α-quartz silica, S_{O}–Mg_{Si} center, charge +1, spin 1/2, about C1 symmetry, nucleus: S with 1 O at 1.59 Å and 1 Si at 2.32 Å, part of the defect and with the most spin by HSE06 (remark: this charge is never the stable one; the isotropic part lacks core polarization) -> isotropic ³³S hyperfine coupling a 53.4 MHz, axial ³³S hyperfine coupling b (A∥ = a + 2b) 77.0 MHz
wurtzite aluminum nitride in No. 186, V_{Al}–S_{N} center, charge 0, spin 1, about Cs symmetry, nucleus: S with 3 Al at 2.25 Å, part of the defect, 2.98 Å from the atom with the most spin by DD-PBE0 on HSE06 geometries (remark: the isotropic part lacks core polarization) -> isotropic ³³S hyperfine coupling a 26.6 MHz, axial ³³S hyperfine coupling b (A∥ = a + 2b) 3.19 MHz
cubic boron nitride, S_{N}–C_{B} center, charge +1, spin 1/2, about C3v symmetry, nucleus: S with 3 B at 1.77 Å and 1 C at 1.99 Å, part of the defect, 1.99 Å from the atom with the most spin by DD-PBE0 on HSE06 geometries (remark: the isotropic part lacks core polarization) -> isotropic ³³S hyperfine coupling a 156 MHz, axial ³³S hyperfine coupling b (A∥ = a + 2b) 16.4 MHz
wurtzite gallium nitride, V_{Ga}–S_{N} center, charge 0, spin 1, about C1 symmetry, nucleus: S with 3 Ga at 2.25 to 2.29 Å, part of the defect, 3.07 Å from the atom with the most spin by PBEsol on HSE06 geometries (remark: the isotropic part lacks core polarization) -> isotropic ³³S hyperfine coupling a 3.85 MHz, axial ³³S hyperfine coupling b (A∥ = a + 2b) 1.42 MHz
C in Fd-3m, Mg on C's site next to S on C's site, charge +1, spin 1/2, about C3v symmetry, nucleus: S with 3 C at 1.75 Å and 1 Mg at 2.16 Å, part of the defect, 2.52 Å from the atom with the most spin by DD-PBE0 on HSE06 geometries (remark: the isotropic part lacks core polarization) -> isotropic ³³S hyperfine coupling a 272 MHz, axial ³³S hyperfine coupling b (A∥ = a + 2b) 16.0 MHz
diamond cubic Si in Fd-3m, Ga on Si's site next to S on Si's site, charge 0, spin 1/2, about C3v symmetry, nucleus: S with 3 Si at 2.39 to 2.40 Å and 1 Ga at 2.59 Å, part of the defect, 2.39 Å from the atom with the most spin by DD-PBE0 on HSE06 geometries (remark: probably depends on the cell's size; the isotropic part lacks core polarization) -> isotropic ³³S hyperfine coupling a 219 MHz, axial ³³S hyperfine coupling b (A∥ = a + 2b) 2.12 MHz
4H-silicon carbide, F_{i}–S_{C} center, 4H polytype, charge 0, spin 1/2, on the hexagonal site of C, about Cs symmetry, nucleus: S with 4 Si at 2.16 to 2.25 Å and 1 F at 2.26 Å, part of the defect, 2.16 Å from the atom with the most spin by DD-PBE0 on HSE06 geometries (remark: probably depends on the cell's size; a mean over unlike nuclei or directions; the isotropic part lacks core polarization) -> isotropic ³³S hyperfine coupling a 53.0 MHz, axial ³³S hyperfine coupling b (A∥ = a + 2b) 1.93 MHz